Calculated properties

Pd2Au7 (P-31m) by GGA-PBEsol -> volume 16.7 Å³/atom
cubic Ni2InSn3 (Pn-3m) by LDA -> volume 19.0 Å³/atom
Zn2SnSiN4 (I-4), neutral Sn vacancy, 40-atom cell by WC -> net spin moment of the cell 4 μB, largest spin moment on one atom 0.457 μB
rhombohedral SrMg4AgZn2 (R-3m), neutral Mg_i, supercell of 32 atoms by HISS -> density of states within about 0.4 eV of the Fermi level 0.340 states/eV per atom
orthorhombic Ge8SiC (Imm2), neutral V_C, 50-atom simulation cell, with respect to the elemental phases by PET-OMAD-S (machine-learned potential) -> defect formation energy -1.41 eV
Ca5N2Se2 (C2/m) by SevenNet-0 (machine-learned potential) -> volume 22.3 Å³/atom
tetragonal Ru4Rh5(110) surface (I4/mmm), d_slab = 11.3 Å by r²SCAN -> density of states within about 0.2 eV of the Fermi level 1.256 states/eV per atom
SiP (P-3m1), neutral Si interstitial, 36-atom cell, P-rich by r²SCAN+rVV10 (remark: doubtful: it includes the strain energy of another functional's geometry) -> defect formation energy 3.36 eV
monoclinic Pd5AuAl6(001) surface (P2/m), d_slab = 19.5 Å by PET-OMAD-S (machine-learned potential) -> surface energy 1.21 J/m2
rhombohedral CaPdZnGa(11-20) surface (R3m), d_slab = 8.7 Å by HSE -> work function 3.81 eV
Zr2S3Se, P_S (site 1 of 3) in a sheet, 1 in every 18 substituted by optPBE-vdW (remark: doubtful: it includes the strain energy of another functional's geometry) -> substitution energy 2.60 eV
orthorhombic Sr2Ir3AuGa4 (C222) by BEEF-vdW -> density of states within about 0.4 eV of the Fermi level 0.485 states/eV per atom